compound, symmetry, theory, remark, highest phonon wavenumber at q = 0 (without LO–TO splitting) [cm^-1]
Cu3Au-type PtCu3, -, SevenNet-0 (machine-learned potential), without LO-TO splitting, 215
ordered In0.25Al0.75Sb, No. 160, LDA, without LO-TO splitting, 326